Computed values

Within SevenNet-l3i5 (machine-learned potential), BaCu2BP in I4mm, No. 107 is found to have an elastic constant C44 of 34.15 GPa, a Hill-averaged Poisson ratio of 0.306, a polycrystalline longitudinal elastic wave velocity v_l of 4.233 km/s, a v_t (polycrystal) of 2.237 km/s and a Debye temperature (elastic) of 284.9 K. NiLi7 in Fm-3m, No. 225 was studied in MS-B86bl, where its E_f equals 0.12 eV/atom. BaSi in Cmcm was studied in optB88-vdW, where its mean density of states in a window of roughly ±0.2 eV centred on E_F equals 0.325 states/eV per atom. NaOsF6 in R-3, No. 148 was studied in r²SCANh, where its net magnetization equals 0.38 μB per atom. Fe2Pd3Ni in C2/m, No. 12 was studied in PBEsol+SOC, where its net magnetization equals 1.27 μB per atom. MgPb3S3Se in R3m was studied in optB86b-vdW, where its E_f equals -0.85 eV/atom. ZnBiS2Cl in C2/m, No. 12 was studied in DFT-HSE06 (remark: without LO-TO splitting), where its highest Γ-point phonon frequency equals 326 cm^-1. Within DFT-PBEsol, La3AlO in Pm-3m, No. 221 (constrained to the La3SnO lattice) is found to have a λ_ep of 0.292 and a mean free path of electrons at 300 K of 8.451 nm. BaPdZnGa in R3m was studied in DFT-PBEsol (remark: doubtful), where its bare c-axis plasma frequency ω_p,c equals 2.527 eV and its ρ_0 × λ (∥ c) equals 39.92 10⁻¹⁶ Ω m². Zr7Au in P4/mmm, No. 123 was studied in DFT-PBEsol, where its elastic constant C33 equals 133.0 GPa, its elastic constant C44 equals 42.06 GPa, its Hill-averaged Poisson ratio equals 0.350, its polycrystalline longitudinal elastic wave velocity v_l equals 4.322 km/s, its v_t (polycrystal) equals 2.076 km/s and its Debye temperature (elastic) equals 251.8 K. NbV2B6 in P6/mmm was studied in DFT-PBEsol, where its bulk modulus K equals 298 GPa. Within DFT-r2SCAN, In2GaP2As in Cm, No. 8 is found to have a mean distance d_avg of the 4 nearest atoms from the As site of 2.576 Å.